Q: What does ωB97M-V//ωB97X-D3(BJ) give for gaseous Rh(NH2)(OAc) (name: (acetato)(amido)rhodium) (remark: not checked against measurements)?
A: The ionization energy (adiabatic) is 8.02 eV.

Task: estimate the CCSD(T)//ωB97X-D3(BJ) result for gaseous TeCl(OiPr) (name: chloro(isopropoxo)tellurium) (remark: not checked against measurements; the ion is at best metastable).
Answer: ionization energy (adiabatic) 8.15 eV

Task: estimate the B2GP-PLYP-D3(BJ)//ωB97X-D3(BJ) result for gaseous SnF4(OH2) (name: aquatetrafluorotin) (remark: not checked against measurements; DFT may falsely share the charge between the ion's pieces).
Answer: IP_ad (cation is a complex of weakly interacting fragments) 11.97 eV

Task: estimate the r2SCAN-D4//ωB97X-D3(BJ) result for gaseous AlMe2I (name: iododimethylaluminium).
Answer: ionization energy (adiabatic) 8.92 eV

Task: estimate the ωB97M-V//ωB97X-D3(BJ) result for gaseous YBr(NH2) (name: amidobromoyttrium) (remark: not checked against measurements).
Answer: ionization energy (adiabatic) 5.96 eV

Task: estimate the ωB97M-V//ωB97X-D3(BJ) result for gaseous Ta(OH) (name: hydroxotantalum) (remark: not checked against measurements; a ground state's spin is unsure).
Answer: ionization energy (adiabatic) 6.95 eV

Q: What does ωB97M-V//ωB97X-D3(BJ) give for gaseous BCl(dmp) (name: chloro(3-dimethylaminopropyl)boron) (remark: not checked against measurements)?
A: The ionization energy (adiabatic) is 4.46 eV.

Task: estimate the ωB97M-V//ωB97X-D3(BJ) result for gaseous TiCl2Br (name: bromodichlorotitanium) (remark: not checked against measurements; unsure, as CCSD(T) disagrees).
Answer: ionization energy (adiabatic) 9.09 eV

Q: What does PBE0-D3(BJ)//ωB97X-D3(BJ) give for gaseous Zn(CH2SiMe3)Cl (name: chloro(trimethylsilylmethyl)zinc) (remark: not checked against measurements)?
A: The ionization energy (adiabatic) is 8.97 eV, the adiabatic EA is 0.41 eV and the vertical detachment energy of the anion is 1.43 eV.

Q: What does ωB97M-V//ωB97X-D3(BJ) give for gaseous FeCpCl (name: chloro(cyclopentadienyl)iron) (remark: not checked against measurements; a ground state's spin is unsure; spin-contaminated)?
A: The ionization energy (adiabatic) is 8.43 eV.

Q: What does B2GP-PLYP-D3(BJ)//ωB97X-D3(BJ) give for gaseous MnCp2 (name: bis(cyclopentadienyl)manganese) (remark: this method's mean absolute error is over its lab check's limit; a ground state's spin is unsure)?
A: The ionization energy (adiabatic) is 5.79 eV.

Task: estimate the r2SCAN-D4//ωB97X-D3(BJ) result for gaseous Cl2 (name: chlorine).
Answer: ionization energy (adiabatic) 11.21 eV

Q: What does r2SCAN-D4//ωB97X-D3(BJ) give for gaseous Si(SiH3)2 (name: bis(silyl)silicon)?
A: The ionization energy (adiabatic) is 7.69 eV.

Task: estimate the r2SCAN-D4//ωB97X-D3(BJ) result for gaseous AlH (name: aluminium monohydride).
Answer: ionization energy (adiabatic) 8.01 eV

Q: What does r2SCAN-D4//ωB97X-D3(BJ) give for gaseous TiI4 (name: titanium tetraiodide) (remark: not checked against measurements)?
A: The ionization energy (adiabatic) is 9.05 eV and the adiabatic EA is 2.80 eV.

Q: What does PBE0-D3(BJ)//ωB97X-D3(BJ) give for gaseous MnF4 (name: manganese tetrafluoride) (remark: not checked against measurements)?
A: The ionization energy (adiabatic) is 12.01 eV, the vertical electron affinity (VEA) is 3.75 eV, the adiabatic EA is 5.04 eV and the vertical detachment energy of the anion is 6.28 eV.

Task: estimate the ωB97M-V//ωB97X-D3(BJ) result for gaseous ZrF3(CO) (name: carbonyltrifluorozirconium) (remark: not checked against measurements).
Answer: ionization energy (adiabatic) 7.13 eV

Q: What does ωB97M-V//ωB97X-D3(BJ) give for gaseous ZrCl3(PH3) (name: trichloro(phosphine)zirconium) (remark: not checked against measurements)?
A: The ionization energy (adiabatic) is 6.51 eV.

Q: What does CCSD(T)//ωB97X-D3(BJ) give for gaseous IrMeF3 (name: trifluoro(methyl)iridium) (remark: not checked against measurements; a ground state's spin is unsure)?
A: The ionization energy (adiabatic) is 9.57 eV, the vertical electron affinity (VEA) is 3.28 eV and the adiabatic EA is 3.88 eV.

Task: estimate the ωB97M-V//ωB97X-D3(BJ) result for gaseous CBr2I (name: dibromoiodomethyl radical).
Answer: ionization energy (adiabatic) 7.68 eV

Q: What does B2GP-PLYP-D3(BJ)//ωB97X-D3(BJ) give for gaseous Pt(CO)2(OH2) (name: aquadicarbonylplatinum) (remark: not checked against measurements; a structure keeps a stray imaginary mode)?
A: The ionization energy (adiabatic) is 8.09 eV.

Q: What does r2SCAN-D4//ωB97X-D3(BJ) give for gaseous GaCl(OiPr) (name: chloro(isopropoxo)gallium) (remark: not checked against measurements; the ion is at best metastable)?
A: The ionization energy (adiabatic) is 7.52 eV.

Q: What does ωB97M-V//ωB97X-D3(BJ) give for gaseous NI2 (name: nitrogen diiodide) (remark: not checked against measurements; a ground state's spin is unsure)?
A: The ionization energy (adiabatic) is 8.93 eV.

Q: What does CCSD(T)//ωB97X-D3(BJ) give for gaseous RhOF2 (name: difluorooxorhodium) (remark: not checked against measurements; a ground state's spin is unsure)?
A: The ionization energy (adiabatic) is 11.18 eV.

Task: estimate the ωB97M-V//ωB97X-D3(BJ) result for gaseous TaCl3(NHMe) (name: trichloro(methylamido)tantalum) (remark: not checked against measurements).
Answer: ionization energy (adiabatic) 6.63 eV

Task: estimate the B2GP-PLYP-D3(BJ)//ωB97X-D3(BJ) result for gaseous TiF3Cl (name: chlorotrifluorotitanium) (remark: not checked against measurements).
Answer: ionization energy (adiabatic) 12.04 eV, vertical electron affinity (VEA) 1.15 eV, adiabatic EA 2.03 eV and vertical detachment energy of the anion 2.78 eV

Q: What does B2GP-PLYP-D3(BJ)//ωB97X-D3(BJ) give for gaseous VO(OMe) (name: methoxooxovanadium) (remark: not checked against measurements)?
A: The ionization energy (adiabatic) is 7.35 eV, the vertical electron affinity (VEA) is 1.02 eV, the adiabatic EA is 1.19 eV and the vertical detachment energy of the anion is 1.26 eV.

Task: estimate the PBE0-D3(BJ)//ωB97X-D3(BJ) result for gaseous CoF3 (name: cobalt trifluoride) (remark: not checked against measurements; a ground state's spin is unsure).
Answer: ionization energy (adiabatic) 13.04 eV

Task: estimate the ωB97M-V//ωB97X-D3(BJ) result for gaseous SiMe2(OPh) (name: dimethyl(phenoxo)silicon) (remark: not checked against measurements).
Answer: ionization energy (adiabatic) 5.89 eV

Q: What does CCSD(T)//ωB97X-D3(BJ) give for gaseous NiO2 (name: nickel dioxide) (remark: a ground state's spin is unsure)?
A: The ionization energy (adiabatic) is 10.49 eV.

Task: estimate the r2SCAN-D4//ωB97X-D3(BJ) result for gaseous BBrI (name: bromoiodoboron).
Answer: ionization energy (adiabatic) 7.06 eV

Q: What does PBE0-D3(BJ)//ωB97X-D3(BJ) give for gaseous BMeEt (name: ethyl(methyl)boron)?
A: The ionization energy (adiabatic) is 6.00 eV.